Computed values

* tetragonal gold tungsten sulfide Au2WS4 (P-42m), 2D sheet, 2-layer slab: DFT-PBE VBM depth below vacuum 4.96 eV